Simulation summary

The recoil ejection of S2MoF3 from the surface of 1L MoS₂ + 2.9 F nm⁻² (T = 0 K, supercell area 1.40 nm², one trajectory following a 4.113 eV outward normal recoil of the whole S₂MoF₃ species, with its S atom 3.93 Å deeper than the topmost atom and 2 S–Mo bonds to the surface) was studied in r²SCAN molecular dynamics, where its kinetic energy of the S2MoF3 along the normal (at 27.66 fs) equals 3.43 eV, its kinetic energy of the S2MoF3 along the normal (at 60.35 fs) equals 2.28 eV, its kinetic energy of the S2MoF3 along the normal (at 99.58 fs) equals 1.24 eV and its kinetic energy of the S2MoF3 along the normal (at 158.42 fs) equals 0.59 eV.